compound	symmetry	system	theory	remark	result
the gas-phase dissociative ionization e⁻ + Fe(C2H4)(CO)3 → Fe(C2H4)(CO)2 + CO⁺ + 2 e⁻	-	-	r2SCAN-D4//ωB97X-D3(BJ)	not checked against measurements; a ground state's spin is unsure	thermochemical threshold Eth(0 K) 15.47 eV
Hf0.5Zr0.5O2 (Pca2₁)	-	(001) film at -3% biaxial strain, one quasi-random Hf16Zr16O64 cell, uniform polarization reversal with oxygen crossing the cation planes, through Pbcm	r2SCAN+rVV10	not checked against measurements	polarization switching barrier 109.3 meV per formula unit; half of the polarisation reversal 2P_s along the c-axis 64.8 μC/cm²
CH3NH2 adsorbed on Si-terminated C49-TiSi2(021) (axes a < c < b)	-	-	optB88-vdW//rev-vdW-DF2	the same calculation in rev-vdW-DF2 missed its lab check	ΔE_ads (negative for stable adsorption) -1.00 eV; E_f [CH4(g)/NH3(g)/H2(g) reference] 0.03 eV
dissociative electron ionisation of an isolated PBr2 molecule giving neutral PBr, Br⁺ and 2 outgoing electrons	-	-	B2GP-PLYP-D3(BJ)//ωB97X-D3(BJ)	not checked against measurements	thermochemical threshold Eth(0 K) 14.30 eV
entrance-channel complex of the gas-phase Ta(CH3)3Cl2 + Si2H6 → Ta(SiH3)(CH3)3Cl + SiH3Cl silylation	-	singlet	ωB97X-D3(BJ)	-	Si–Cl separation for the bond created by the reaction 3.62 Å; Mayer bond order of the Si–Cl bond formed in the reaction 0.00
a C vacancy near the interface of SiO2 on the polar faces of 4H-SiC	-	3.8 Å into the 4H-SiC from interface 1, the Si face, (0001), of 4H-SiC against SiO2, at a site bonded to 4 Si, Fermi level at the VBM of 4H-SiC, against graphite	HSE06 hybrid DFT	one site in one model; not checked against measurements	formation energy of the +2 charge state 1.78 eV; formation energy of the +1 charge state 3.17 eV; formation energy of the 0 charge state 4.76 eV; formation energy of the -1 charge state 7.34 eV; formation energy of the -2 charge state 9.97 eV
monoclinic (P21/c) ZrO2 with Sc on 6.25% of the cation sites and compensating vacancies on 1.56% of the O sites	-	stress-free, one quasi-random Zr30Sc2O63 cell	DFT (PBEsol)	not checked against measurements	average high-frequency dielectric constant ε∞ 5.24
reaction MoCp(CO)2* → MoCp(CO)* + CO* on Mo(110)	-	-	harmonic transition-state theory on optB88-vdW//rev-vdW-DF2	the same calculation in rev-vdW-DF2 missed its lab check on barriers; close to its periodic image, so may depend on the cell's size	log10 kb (s⁻¹ per site, unit coverages) at 300 °C 11.7
tBuNH2 adsorbed on bare cubic TaN(100), distorted	-	coverage 0.65 per nm², intact	r2SCAN+rVV10	the thin slab distorts; the surface is metastable, as it has a lower form	min. d(N–Ta), adsorbate N to surface Ta 2.31 Å; largest C-N bond length change upon adsorption 0.028 Å
antipolar Pbca phase of Hf0.5Zr0.5O2 with Sr substituted on 9.38% of the cation sites and 4.69% of the O sites vacant for charge compensation	-	stress-free, one quasi-random Zr15Hf14Sr3O61 cell	r2SCAN+rVV10	not checked against measurements	energy difference from the polar Pca2_1 phase, E − E(Pca2_1) -29.4 meV per formula unit
In-Ga-Zn oxide (amorphous, 3:1:2 metal atomic ratio)	-	O atom (neighbours Ga at 1.87 Å (which has 4 O), Zn at 1.96 Å (4 O), Zn at 2.04 Å (4 O), In at 2.17 Å (5 O)), defect-free, quenched sample 1, 1 eV broadening, energy scale calibrated to ZnO's measured peak	r2SCAN with half a core hole	not checked against measurements; a learned potential made the glass	O K-edge peak absorption cross section (single peak) 1.16 Mb
CuAl2(001) (θ phase, Al termination) with Si on one top-plane Al site	-	-	RPBE on rescaled rev-vdW-DF2 geometries	the same calculation in rev-vdW-DF2 missed its lab check on pure metals	E_f(Si_Al) with respect to solid Si and Al 0.23 eV; E_segr from a like site at 4.7 Å depth to this site (negative if exothermic) -0.30 eV
β-Si3N4	P63/m	O on N's site next to P on Si's site, charge 0, Cs symmetry, atom: the defect's O, with 2 Si as neighbours	r2SCAN meta-GGA	-	highest local vibrational mode (LVM) frequency with only this atom allowed to move 886 1/cm; ν̃_E (intermediate-stiffness axis, all other atoms fixed) 524 1/cm; Einstein-oscillator wavenumber ν̃_E for one atom vibrating along its axis of smallest force constant in an otherwise rigid lattice 359 1/cm
α-AlF3	R-3c	Ti atom occupying an Al lattice site	DD-RSH-CAM	this charge state isn't settled	shortest Ti–F separation, defect charge +1 1.82 Å; Δr(Ti) from the lattice site, q = +1 0.00 Å; shortest Ti–F separation, defect charge 0 1.90 Å; Δr(Ti) from the lattice site, q = 0 0.00 Å; shortest Ti–F separation, defect charge -1 2.02 Å; Δr(Ti) from the lattice site, q = -1 0.00 Å
SiH2Cl2 adspecies on the Si termination of tetragonal WSi2(112)	-	-	r2SCAN+rVV10//rev-vdW-DF2	the same calculation in rev-vdW-DF2 missed its lab check on binding energies	adsorption Gibbs free energy ΔG_ads(T, p) at T = 200 °C and p = 10 Pa, harmonic approximation 0.77 eV; adsorption Gibbs free energy ΔG_ads(T, p) at T = 300 °C and p = 10 Pa, harmonic approximation 0.99 eV; adsorption Gibbs free energy ΔG_ads(T, p) at T = 400 °C and p = 10 Pa, harmonic approximation 1.22 eV
amorphous In-Ga-Zn oxide (In:Ga:Zn = 3:1:1)	-	O atom (bonded to 2 In and 2 Zn; 3.43 Å from the defect) at an O vacancy (charge +2; the missing O was bonded to 2 In, 1 Ga and 1 Zn; nearest metals Zn at 2.1 Å, In at 2.4 Å, Ga at 2.5 Å, In at 2.7 Å and Zn at 3.3 Å)	LAK on r2SCAN geometries	such values missed their lab check; a learned potential made the glass; includes a lasting rearrangement of the glass	electric quadrupole coupling constant C_Q of the O-17 nucleus 2.17 MHz
low-density a-InGaZnO4 (ρ = 5.24 g/cm³)	-	Ga atom (bonded to 5 O at 1.88 to 1.96 Å), defect-free, quenched sample 2	r2SCAN with semicore states	such values missed their lab check; a learned potential made the glass	NQCC C_Q for Ga-71 14.8 MHz
Zr at the coincidence-site-lattice interface Ru(0001)/β-Si3N4(0001)	-	one solute atom per 1.58 nm², matched at 25:3 surface cells, rotated by 30°, Si3N4 strained by 2.6% and 2.6%	r2SCAN meta-GGA	not checked against measurements; an idealized interface, with no sites tried inside the Si3N4; includes a transfer of charge that parted faces wouldn't have	free-surface segregation energy of a substitutional solute in bulk ruthenium, segregated to the Si3N4 fracture surface (negative if bound) -1.50 eV
rutile TiO2 with 1 In for Ti and 1 interstitial H in 8 formula units	-	lowest arrangement found, stress-free, space group P1	HSE06 on r2SCAN+rVV10 geometries	not checked against measurements	calculated VBM–CBM gap 3.73 eV
shorted metal-ferroelectric-metal structure of Pca2_1 HfO2(001) with W(110) as top and bottom electrodes	-	8 cation planes thick, bcc W strained to fit the film, abrupt single-domain model, polarization counted from cubic fluorite	TASK on r2SCAN+rVV10 geometries	the same calculation in r2SCAN+rVV10 missed its lab check; includes any change in the interface's bonding	change in electron Schottky barrier height on polarization reversal (P away from minus toward the electrode) -0.32 eV
beta-SiC	-	Si vacancy, net spin 2 μB at charge 0 and 3 μB at charge -1, in a metastable form at charge 0	r2SCAN + one-dimensional multiphonon theory with HSE06 coupling	may be a broken-symmetry spin state; other routes probably dominate; such values missed their lab check badly, and real capture can be far faster	hole capture cross section by direct multiphonon emission at 300 K for the defect in charge state -1 1.1e-17 cm²
o-HfO2	Pca21	Mo atom occupying a Hf lattice site	HSE06 hybrid DFT	-	shortest Mo–O separation, defect charge +2 1.77 Å; Δr(Mo) from the lattice site, q = +2 0.03 Å; shortest Mo–O separation, defect charge +1 1.90 Å; Δr(Mo) from the lattice site, q = +1 0.04 Å; shortest Mo–O separation, defect charge 0 2.03 Å; Δr(Mo) from the lattice site, q = 0 0.05 Å
an isolated pair of neutral Zn and Cs atoms	-	lowest electronic state found, relative to the separate atoms	scalar-relativistic CCSD(T)	not checked against measurements	interaction energy ΔE_int at 2.8 Å 0.928 eV; interaction energy ΔE_int at 3 Å 0.540 eV; interaction energy ΔE_int at 3.25 Å 0.251 eV; interaction energy ΔE_int at 3.5 Å 0.097 eV; interaction energy ΔE_int at 3.75 Å 0.020 eV
F-doped Σ13 (31-40)[0001] symmetric tilt grain boundary in hcp Ru	-	one solute atom per 0.83 nm²	DFT (PBEsol)	the same calculation in r2SCAN missed its lab check	segregation energy at the most stable site, relative to a substitutional site in bulk Ru (negative = favorable segregation) -1.90 eV
gaseous RuCl4	-	10 Pa in 100 Pa of N2	unimolecular rate theory on CCSD(T)//PBE0-D3(BJ)	the same calculation in ωB97M-V missed its lab check on main-group rates; the fastest channel needs a change of spin, so may be far slower; a ground state's spin is unsure; the program warned about an electronic state	log k upper limit (base 10, k in s⁻¹) for total one-step unimolecular decomposition at 100 °C -18.2; log k upper limit (base 10, k in s⁻¹) for total one-step unimolecular decomposition at 200 °C -11.5; log k upper limit (base 10, k in s⁻¹) for total one-step unimolecular decomposition at 300 °C -7.3; log k upper limit (base 10, k in s⁻¹) for total one-step unimolecular decomposition at 400 °C -4.4; minimum possible temperature for the overall single-step unimolecular decomposition rate to reach 0.01 s⁻¹ 520 °C
dissociative electron ionisation of an isolated SnF4(PH3) molecule giving neutral SnF3(PH3), F⁺ and 2 outgoing electrons	-	-	B2GP-PLYP-D3(BJ)//ωB97X-D3(BJ)	not checked against measurements	thermochemical threshold Eth(0 K) 22.05 eV
[Mn(NH3)5(H2O)]²⁺ dissolved in water	-	octahedral, sextet	B3LYP-D4/C-PCM with no outer waters	-	highest normal-mode frequency (harmonic) 3836 1/cm
interstitial La in amorphous ZrO2	-	Fermi level at mid-gap	r2SCAN meta-GGA	not checked against measurements; a learned potential made the glass	minimum-energy charge state q 3 e
c-Si	-	S-Sb pair (S_Si–Sb_Si), charge +1, atom: Si with 1 S at 2.29 Å and 3 Si at 2.34 to 2.37 Å, 2.3 Å from the defect	r2SCAN ΔSCF	such values missed their lab check; one k-point can split like atoms by about 0.3 eV; the frozen core may make Si's shifts 10 to 20% too large	Si 2p core-level shift (CLS) referenced to the ideal bulk crystal 1.14 eV; Si 2p BE shift due to initial-state effects, relative to the perfect lattice 1.16 eV; final-state relaxation contribution to the Si 2p BE shift from the perfect-lattice value -0.02 eV
gas-phase reaction GaCl2(SMe) → GaCl2 + SMe	-	-	a collision-limit estimate on r2SCAN-D4//PBE0-D3(BJ)	not checked against measurements	upper bound on log10(k∞/s⁻¹) at 200 °C -15.3; upper bound on log10(k∞/s⁻¹) at 300 °C -9.4; upper bound on log10(k∞/s⁻¹) at 400 °C -5.2
splitting of the Ge-Ge bond by HF under aqueous conditions in the GeH2(OH)-GeH3 cluster representing germanium	-	3 further explicit waters, etchant at 1 mol/L, associative path	ωB97M-V/C-PCM//B3LYP-D4	this method missed its lab check	Gibbs free energy of the reactant complex relative to the separated reactants at 25 °C 19.4 kJ mol⁻¹; free energy of activation from the separated reactants to the first transition state at 25 °C (Ge–F bond formation with 4 hydrogen transfers) 72.9 kJ mol⁻¹; ΔG of the first intermediate (adduct) vs. separated reactants at 25 °C 5.0 kJ mol⁻¹; Gibbs free energy change at 25 °C from the separated reactants to the second intermediate, with the bond broken and a new group bonded to the central atom 162.3 kJ mol⁻¹; Gibbs free energy of the product complex relative to the separated reactants at 25 °C 5.1 kJ mol⁻¹
bare Ta(110)	-	C atom (in C2H5S; bonded to 3 H and C) of reacted EtSH (split into C2H5S (on Ta) and H (on Ta)), coverage 0.81 per nm²	PBEsol ΔSCF on r2SCAN+rVV10 geometries	not checked against measurements; other products may be lower	core-level C 1s binding-energy shift (relative to C bonded to 3 H and C in gaseous EtSH, after adding the adsorbate-free surface's work function) -0.94 eV